DFT results

Calculations on a trigonal La2O2S(01-11)/cubic CdTe(110) junction with r²SCAN+rVV10 yield a work of separation of 0.339 J/m², a shortest distance across of 2.27 Å and an interface dipole of -1.08 eV.

Calculations on a TaN(10-10) (P-62m)/α-GaF3(01-12) junction with r²SCAN+rVV10 (remark: this method failed a lab check: work of separation) yield a work of separation of 2.00 J/m².

Calculations on the BeO(11−20)–Ru(0001) interface with r²SCAN+rVV10 (remark: this method failed a lab check: a work of adhesion's change between two substrates) yield a work of separation of 0.920 J/m², a work of adhesion (at most twice the metal's surface energy) of 0.923 J/m² and a contact angle of 136 degrees.

With r²SCAN+rVV10, we obtain for a hexagonal InN(11-20)/cubic BaSnO3(110) junction, lattice match 2 a work of separation of 1.49 J/m², a shortest distance across of 2.04 Å and an interface dipole of -0.00575 eV.

Calculations on the CaSnO3(001)–Pt(001) interface with r²SCAN+rVV10 (remark: this method failed a lab check: a work of adhesion's change between two substrates) yield a work of separation of 2.01 J/m², a work of adhesion (at most twice the metal's surface energy) of 2.01 J/m² and a contact angle of 101 degrees.

Calculations on a cubic NaCl(100)/tetragonal InGaAs2(001) [zincblende (100)] junction with r²SCAN+rVV10 yield a work of separation of 0.224 J/m², a shortest distance across of 2.61 Å and an interface dipole of -0.703 eV.

Calculations on a 3C-Ag(111)/face-centered cubic Pd(111) junction with r²SCAN+rVV10 yield a work of separation of 2.98 J/m², a shortest distance across of 2.62 Å and a contact potential of -0.812 eV.

With r²SCAN+rVV10, we obtain for a tetragonal HgCdTe2(100) [zincblende (110)]/rhombohedral Al2O3(01-12) junction a work of separation of 0.532 J/m², a shortest distance across of 2.39 Å and an interface dipole of 0.0641 eV.

With r²SCAN+rVV10, we obtain for a tetragonal Ir3Si(001)/cubic ZrN(100) junction a work of separation of 3.75 J/m², a shortest distance across of 2.72 Å and a contact potential of 3.30 eV.

With r²SCAN+rVV10, we obtain for R-3m YOF(0001) on P63/mmc MoSe2(0001) a work of separation of 0.285 J/m², a shortest distance across of 3.02 Å and an interface dipole of -0.0676 eV.

Calculations on a trigonal MgCl2(0001)/SnSe(100) (Pnma) junction with r²SCAN+rVV10 yield a work of separation of 0.234 J/m², a shortest distance across of 3.66 Å and an interface dipole of -0.152 eV.

With r²SCAN+rVV10, we obtain for a cubic TiN(100)/bcc Cr(100) junction a work of separation of 3.91 J/m², a shortest distance across of 1.98 Å and a contact potential of -1.03 eV.

Calculations on a bct In(101)/orthorhombic PtGe2(110) junction with r²SCAN+rVV10 yield a work of separation of 1.23 J/m², a shortest distance across of 2.72 Å and a contact potential of -0.504 eV.

With r²SCAN+rVV10, we obtain for a hexagonal CdSe(10-10)/SnSe(010) (Cmcm) junction a work of separation of 0.355 J/m², a shortest distance across of 2.97 Å and an interface dipole of 0.504 eV.

With r²SCAN+rVV10, we obtain for Pm-3m LaAlO3(100) on P4/nmm SnO(001) a work of separation of 0.687 J/m², a shortest distance across of 2.11 Å and an interface dipole of -1.40 eV.

With r²SCAN+rVV10, we obtain for a tetragonal PbClF(001)/tetragonal BaSrTi2O6(110) [perovskite (100)] junction a work of separation of 0.642 J/m², a shortest distance across of 2.65 Å and an interface dipole of -0.603 eV.

Calculations on a rhombohedral MgPdF6(01-12)/monoclinic LuNbO4(010) junction with r²SCAN+rVV10 yield a work of separation of 0.753 J/m², a shortest distance across of 2.16 Å and an interface dipole of 0.921 eV.

With r²SCAN+rVV10, we obtain for F-43m GaAs(111)B on P-3m1 La2O3(0001) a work of separation of 0.943 J/m², a shortest distance across of 1.82 Å and an interface dipole of 0.998 eV.

With r²SCAN+rVV10, we obtain for a cubic VN(100)/cubic CaS(100) junction (remark: this method failed a lab check: work of separation) a work of separation of 0.574 J/m².

Calculations on a cubic NaBr(100)/cubic CuBr(110) junction with r²SCAN+rVV10 yield a work of separation of 0.126 J/m², a shortest distance across of 2.47 Å and an interface dipole of -0.684 eV.

Calculations on a tetragonal MoSi2(001)/cubic MnO(100) junction with r²SCAN+rVV10 (remark: this method failed a lab check: work of separation) yield a work of separation of 2.19 J/m².

Calculations on R-3m B(01-12) on Pna21 BeSiN2(010) with r²SCAN+rVV10 yield a work of separation of 4.89 J/m², a shortest distance across of 1.60 Å and an interface dipole of 1.17 eV.

With r²SCAN+rVV10, we obtain for a cubic SrSe(100)/tetragonal SrS2(001) junction a work of separation of 0.446 J/m², a shortest distance across of 3.14 Å and an interface dipole of -0.242 eV.

With r²SCAN+rVV10, we obtain for a rhombohedral CdCl2(0001)/monoclinic TiS3(10-1) junction a work of separation of 0.227 J/m², a shortest distance across of 3.36 Å and an interface dipole of -0.0716 eV.